Calculated properties

## the reaction CO* → C* + O* on Al-terminated Al3Ti(110)
RPBE//rev-vdW-DF2 results
Ea from the adsorbed reactant: 1.04 eV
TS energy vs. gas-phase reactant: 0.23 eV

## bare rutile TiO2(110), ordered monolayer of the thiol C12H26S (R-SH → RS* + H*, R = dodecyl, H* on a surface anion)
rev-vdW-DF2 results
remark: not checked against measurements; sensitive to the slab's thickness; a small difference, which magnifies errors; at one density or more, protons moved, so the layer isn't quite the equation's product
incremental reaction energy per added molecule (2.61 → 3.49 nm⁻², negative if exothermic): -1.8 eV

## CH3CHC_ad → CH2CHC_ad + H_ad on IrSi (011) (Si-terminated, axes b < a < c)
harmonic transition-state theory on rev-vdW-DF2 results
remark: this method missed its lab check on barriers
log10(kf/s⁻¹) at 200 °C: 3.3
log10(kf/s⁻¹) at 300 °C: 4.9
log10(kf/s⁻¹) at 400 °C: 6.1
log10 of the reverse rate constant in s⁻¹ at 300 °C, per site at unit coverages: 4.1

## Si vacancy near the interface of SiO2 on the (0001) and (000-1) faces of 4H-SiC, 1.3 Å into the 4H-SiC from interface 2, the C face, (000-1), of 4H-SiC against SiO2, at a site bonded to 4 C
HSE06 hybrid DFT results
remark: one site in one model; the defect moves or rebonds away from this site
total spin magnetic moment (q = 0): 0.00 Bohr magnetons
shortest distance between C atoms on opposite sides of the vacancy, charge state 0: 1.57 angstrom

## Si, Zr interstitial (Zr_{i}), net spin 2 μB at charge +2 and 3 μB at charge +1
HISS + one-dimensional multiphonon theory with HSE06 coupling results
remark: the spin is unsure; from an extrapolated curve; other routes probably dominate; such values missed their lab check badly, and real capture can be far faster
σp(T = 300 K) for direct multiphonon capture of a hole at a defect of charge +1: 2.7e-21 cm²

## gas-phase dissociative electron attachment e⁻ + SiF3(OPh) → SiF3⁻ + OPh
ωB97M-V//ωB97X-D3(BJ) results
remark: not checked against measurements
0 K thermochemical limit for the reaction: 2.06 eV

## α-AlF3 (11-20) surface, reaction Al(NMe2)* + 2 F* → Al vacancy + AlF2(NMe2)(g) at a top Al atom (originally bonded to 5 F), 1.39 nm² cell
HSE06-D3(BJ)//r²SCAN+rVV10 results
remark: not checked against measurements
energy required for desorption of the etch product: 4.10 eV

## C + Mo system (two neutral atoms in free space), lowest electronic state found, spin-unrestricted
scalar-relativistic Hartree-Fock results
remark: unlike r2SCAN's
N↑ − N↓ at 0.25 Å separation: 2
N↑ − N↓ at 0.3 Å separation: 2
N↑ − N↓ at 0.35 Å separation: 2
N↑ − N↓ at 0.4 Å separation: 2
N↑ − N↓ at 0.45 Å separation: 2
N↑ − N↓ at 0.5 Å separation: 2